Calculated properties

| formula | space group | method | volume [Å³ per atom] |
|---|---|---|---|
| ordered RhSn<sub>0.5</sub>Si<sub>0.5</sub> | #59 | r²SCAN | 16.4 |